NaCl-type CaO with 4 Sr substituted for Ca per 16 formula units, one special quasirandom structure, stress-free; DFT (PBEsol) (remark: not checked against measurements); ΔE_mix vs. 0.75 CaO + 0.25 SrO, both rock salt: 49.9 meV per formula unit